First-principles data

With optB88-vdW//rev-vdW-DF2, we obtain for *Mo(CO)6 + *O → *Mo(CO)5 + *CO2 on Mo(111) (remark: this method puts whole depositions too far uphill) a reaction energy with each species adsorbed separately of -0.43 eV.
Calculations on the reaction Ru(cyclo[C(C(CH3)2)CHCHC(CH3)CHCH])* → Ru* + cyclo[C(C(CH3)2)CHCHC(CH3)CHCH]* on Ru(10-11) with rev-vdW-DF2 (remark: this method puts whole depositions too far uphill) yield a reaction energy with each species adsorbed separately of -0.16 eV.